Calculated properties

tetragonal Li2AgPSe4 (I-42m) was studied in r²SCAN+D4, where its mean atomic volume equals 23 A^3/atom.